Simulation summary

r2SCAN gives the 119Sn Mössbauer effect in cubic SnCoFeHf (space group F-43m) a Sn Mössbauer isomer shift with respect to CaSnO3 or SnO2 of 1.18 mm/s, a tin quadrupole splitting Δ of 0.12 mm/s, a main component Vzz of the EFG tensor at Sn of -1.47 ×10²¹ V/m² and an EFG asymmetry (Sn) of 0.00.
r2SCAN gives the 119Sn Mössbauer effect in cubic SnInRh (space group F-43m) a Sn Mössbauer isomer shift with respect to CaSnO3 or SnO2 of 1.71 mm/s and a tin quadrupole splitting Δ of 0.00 mm/s.
r2SCAN gives the 119Sn Mössbauer spectrum of Y2In3Sn (space group Pmm2) a Sn Mössbauer isomer shift with respect to CaSnO3 or SnO2 of 2.00 mm/s, a tin quadrupole splitting Δ of -0.32 mm/s, a main component Vzz of the EFG tensor at Sn of 3.82 ×10²¹ V/m² and an EFG asymmetry (Sn) of 0.35.
r2SCAN gives the 119Sn Mössbauer effect in hexagonal Sn2Ir3Ba (space group P6/mmm) a Sn Mössbauer isomer shift with respect to CaSnO3 or SnO2 of 1.48 mm/s, a tin quadrupole splitting Δ of 1.09 mm/s, a main component Vzz of the EFG tensor at Sn of -13.1 ×10²¹ V/m² and an EFG asymmetry (Sn) of 0.00.
r2SCAN predicts that the 119Sn Mössbauer effect in orthorhombic SnGaSr2 (space group Amm2) has a Sn Mössbauer isomer shift with respect to CaSnO3 or SnO2 of 1.89 mm/s, a tin quadrupole splitting Δ of 0.73 mm/s, a main component Vzz of the EFG tensor at Sn of -7.76 ×10²¹ V/m² and an EFG asymmetry (Sn) of 0.95.
r2SCAN gives the 119Sn Mössbauer effect in rhombohedral SnPt3Sr2 (space group R-3m) a Sn Mössbauer isomer shift with respect to CaSnO3 or SnO2 of 1.58 mm/s, a tin quadrupole splitting Δ of -0.25 mm/s, a main component Vzz of the EFG tensor at Sn of 3.00 ×10²¹ V/m² and an EFG asymmetry (Sn) of 0.00.
r2SCAN gives the 119Sn Mössbauer effect in monoclinic SnIr4Mg5 (space group C2/m) a Sn Mössbauer isomer shift with respect to CaSnO3 or SnO2 of 1.24 mm/s, a tin quadrupole splitting Δ of -0.76 mm/s, a main component Vzz of the EFG tensor at Sn of 8.74 ×10²¹ V/m² and an EFG asymmetry (Sn) of 0.51.
r²SCAN+rVV10 predicts that the 119Sn Mössbauer effect in monoclinic SnTiGaCl6 (space group C2) has a Sn Mössbauer isomer shift with respect to CaSnO3 or SnO2 of 4.14 mm/s, a tin quadrupole splitting Δ of 0.57 mm/s, a main component Vzz of the EFG tensor at Sn of 6.00 ×10²¹ V/m² and an EFG asymmetry (Sn) of 1.
r2SCAN gives the 119Sn Mössbauer effect in tetragonal SnAu4Ag3 (space group I4/mmm) a Sn Mössbauer isomer shift with respect to CaSnO3 or SnO2 of 2.17 mm/s, a tin quadrupole splitting Δ of -0.22 mm/s, a main component Vzz of the EFG tensor at Sn of 2.62 ×10²¹ V/m² and an EFG asymmetry (Sn) of 0.00.
r²SCAN+rVV10 gives the 119Sn Mössbauer effect in tetragonal Bi4SnSc5 (space group I4/m) a Sn Mössbauer isomer shift with respect to CaSnO3 or SnO2 of 1.95 mm/s, a tin quadrupole splitting Δ of -0.16 mm/s, a main component Vzz of the EFG tensor at Sn of 1.91 ×10²¹ V/m² and an EFG asymmetry (Sn) of 0.00.
r2SCAN gives the 119Sn Mössbauer effect in orthorhombic SnSr (space group Cmcm) a Sn Mössbauer isomer shift with respect to CaSnO3 or SnO2 of 2.01 mm/s, a tin quadrupole splitting Δ of 1.58 mm/s, a main component Vzz of the EFG tensor at Sn of -18.0 ×10²¹ V/m² and an EFG asymmetry (Sn) of 0.61.
r2SCAN gives the 119Sn Mössbauer spectrum of PuAgSn (space group P63/mmc) a Sn Mössbauer isomer shift with respect to CaSnO3 or SnO2 of 1.91 mm/s, a tin quadrupole splitting Δ of -0.94 mm/s, a main component Vzz of the EFG tensor at Sn of 11.3 ×10²¹ V/m² and an EFG asymmetry (Sn) of 0.00.
r²SCAN+rVV10 predicts that the 119Sn Mössbauer effect in hexagonal SnCuLa3Se7 (space group P63) has a Sn Mössbauer isomer shift with respect to CaSnO3 or SnO2 of 1.59 mm/s, a tin quadrupole splitting Δ of 0.19 mm/s, a main component Vzz of the EFG tensor at Sn of -2.32 ×10²¹ V/m² and an EFG asymmetry (Sn) of 0.00.
r2SCAN gives the 119Sn Mössbauer spectrum of Pd8SnAs2 (space group P-1) a Sn Mössbauer isomer shift with respect to CaSnO3 or SnO2 of 1.60 mm/s, a tin quadrupole splitting Δ of -1.39 mm/s, a main component Vzz of the EFG tensor at Sn of 16.4 ×10²¹ V/m² and an EFG asymmetry (Sn) of 0.37.
r2SCAN gives the 119Sn Mössbauer effect in tetragonal Sn2Ba5As (space group I4/mcm) a Sn Mössbauer isomer shift with respect to CaSnO3 or SnO2 of 1.93 mm/s, a tin quadrupole splitting Δ of -1.60 mm/s, a main component Vzz of the EFG tensor at Sn of 19.1 ×10²¹ V/m² and an EFG asymmetry (Sn) of 0.29.
r2SCAN gives the 119Sn Mössbauer effect in cubic SnIr2Mg (space group Fm-3m) a Sn Mössbauer isomer shift with respect to CaSnO3 or SnO2 of 0.96 mm/s and a tin quadrupole splitting Δ of 0.00 mm/s.
r²SCAN+rVV10 gives the 119Sn Mössbauer spectrum of NaScSnCl6 (space group P-31c) a Sn Mössbauer isomer shift with respect to CaSnO3 or SnO2 of 4.37 mm/s, a tin quadrupole splitting Δ of -0.04 mm/s, a main component Vzz of the EFG tensor at Sn of 0.47 ×10²¹ V/m² and an EFG asymmetry (Sn) of 0.00.
r2SCAN gives the 119Sn Mössbauer effect in trigonal SnIn2Ag (space group P-3m1) a Sn Mössbauer isomer shift with respect to CaSnO3 or SnO2 of 2.28 mm/s, a tin quadrupole splitting Δ of -0.25 mm/s, a main component Vzz of the EFG tensor at Sn of 3.05 ×10²¹ V/m² and an EFG asymmetry (Sn) of 0.00.
r2SCAN gives the 119Sn Mössbauer effect in tetragonal SnVZr (space group I4/mmm) a Sn Mössbauer isomer shift with respect to CaSnO3 or SnO2 of 1.66 mm/s, a tin quadrupole splitting Δ of 0.01 mm/s, a main component Vzz of the EFG tensor at Sn of -0.167 ×10²¹ V/m² and an EFG asymmetry (Sn) of 0.00.
r²SCAN+rVV10 gives the 119Sn Mössbauer effect in olivine-type SnMg2Se4 a Sn Mössbauer isomer shift with respect to CaSnO3 or SnO2 of 1.55 mm/s, a tin quadrupole splitting Δ of 0.22 mm/s, a main component Vzz of the EFG tensor at Sn of -2.49 ×10²¹ V/m² and an EFG asymmetry (Sn) of 0.61.
r2SCAN predicts that the 119Sn Mössbauer effect in tetragonal SnMgLa (space group P4/nmm) has a Sn Mössbauer isomer shift with respect to CaSnO3 or SnO2 of 1.84 mm/s, a tin quadrupole splitting Δ of -0.67 mm/s, a main component Vzz of the EFG tensor at Sn of 8.04 ×10²¹ V/m² and an EFG asymmetry (Sn) of 0.00.
r²SCAN+rVV10 predicts that the 119Sn Mössbauer spectrum of Ba3Sn2Bi3 (space group C2/m) has a Sn Mössbauer isomer shift with respect to CaSnO3 or SnO2 of 2.29 mm/s, a tin quadrupole splitting Δ of 0.39 mm/s, a main component Vzz of the EFG tensor at Sn of -4.59 ×10²¹ V/m² and an EFG asymmetry (Sn) of 0.33.
r2SCAN gives the 119Sn Mössbauer effect in tetragonal SnNi2Ho2 (space group P4/mbm) a Sn Mössbauer isomer shift with respect to CaSnO3 or SnO2 of 1.73 mm/s, a tin quadrupole splitting Δ of -0.85 mm/s, a main component Vzz of the EFG tensor at Sn of 10.2 ×10²¹ V/m² and an EFG asymmetry (Sn) of 0.00.
r²SCAN+rVV10 gives the 119Sn Mössbauer effect in monoclinic SnAcCsS4 (space group P21/m) a Sn Mössbauer isomer shift with respect to CaSnO3 or SnO2 of 1.23 mm/s, a tin quadrupole splitting Δ of 0.48 mm/s, a main component Vzz of the EFG tensor at Sn of -5.77 ×10²¹ V/m² and an EFG asymmetry (Sn) of 0.09.